DFT results

[r²SCAN] Ho2MgGe2 [P4/mbm]: mean interband ε2 from 800 to 2500 nm = 17
[r²SCAN] LaRhAu [Pmma]: mean interband ε2 from 800 to 2500 nm = 20